Simulation summary

PBE0-D3(BJ) run on gaseous La(dmap)3, dmap: 1-dimethylamino-2-propoxo finished: shortest La-O distance (centre to ligand) = 2.244 Å, longest La-O distance (centre to ligand) = 2.264 Å, shortest La-N distance (centre to ligand) = 2.701 Å, longest La-N distance (centre to ligand) = 2.832 Å, intrinsic atomic orbital charge on the central La = 1.18 e, Bader charge on the central La = 2.17 e
PBE0-D3(BJ) run on gaseous [La(OH)3]2 finished: shortest La-O distance (centre to ligand) = 2.146 Å, longest La-O distance (centre to ligand) = 2.416 Å, intrinsic atomic orbital charge on the central La = 1.34 e, Bader charge on the central La = 2.25 e, distance between the two central atoms = 3.870 Å
PBE0-D3(BJ) run on gaseous La(dmae)3, dmae: 2-dimethylaminoethoxo finished: shortest La-O distance (centre to ligand) = 2.248 Å, longest La-O distance (centre to ligand) = 2.261 Å, shortest La-N distance (centre to ligand) = 2.710 Å, longest La-N distance (centre to ligand) = 2.829 Å, intrinsic atomic orbital charge on the central La = 1.19 e, Bader charge on the central La = 2.16 e
PBE0-D3(BJ) run on gaseous La(mmp)3, mmp: 1-methoxy-2-methyl-2-propoxo finished: shortest La-O distance (centre to ligand) = 2.227 Å, longest La-O distance (centre to ligand) = 2.716 Å, intrinsic atomic orbital charge on the central La = 1.24 e, Bader charge on the central La = 2.21 e